Calculated properties

| Crystal | Symmetry | Case | Functional | Surface formation energy [J m⁻²] |
|---|---|---|---|---|
| ordered Mg0.5Cd0.5Se(11-20) surface | P3m1, No. 156 | 6.5-Å-thick slab | MACE-MPA-0 (machine-learned potential) | 0.35 |
| 3R-LaCuO2(10-10) surface | - | 6.7-Å-thick slab | r²SCAN+D4 | 1.42 |
| ordered Ga0.6Al0.4Sb(11-20) surface | R3m, No. 160 | 4.3-Å-thick slab | PET-OMat-S+D3(BJ) (machine-learned potential) | 0.61 |
| PdNiSi2 | Pmc21 | (010) surface, 11.7 Å film | SevenNet-l3i5 (machine-learned potential) | 1.83 |